Q: What does transition-state theory on ωB97M-V//r2SCAN+rVV10 give for the reaction [C6H13S]* + HfCp(NMe2)3 → NMe2* + [C6H13S]Hf(C5H5)(NMe2)2 (HfCp(NMe2)3 = (cyclopentadienyl)tris(dimethylamido)hafnium) at a full inhibitor layer of hexanethiol (bound by HexSH + OH* → C6H13S* + H2O; 4.2 per nm²) on amorphous HfO2 with 6.7 OH per 100 Å² of surface (supercell area 1.19 nm², p_gas = 10 Pa) (remark: not checked against measurements; a higher saddle may lie on the way; from a constrained structure, not a true saddle; in the adsorbed product the ligand only bridges to the surface; one patch of a glass that a learned potential made; other bonds change too; with estimated vibrations)?
A: The log10 of the reverse rate constant in s⁻¹ at 250 °C is 10.7.

Q: What does transition-state theory on rev-vdW-DF2//r2SCAN+rVV10 give for the reaction Hf(NMe2)4 → C8H23HfN4* + H* (by C-H scission; Hf(NMe2)4 = tetrakis(dimethylamido)hafnium) at a full inhibitor layer of ethanethiol (bound by EtSH → C2H5S* + ½ H2; 6.1 per nm²) on W (110), bare (supercell area 1.48 nm², p_gas = 10 Pa) (remark: not checked against measurements; other bonds change too; the inhibitors move aside, over an unknown barrier; with estimated vibrations)?
A: The log10 of the reverse rate constant in s⁻¹ at 250 °C is 8.9.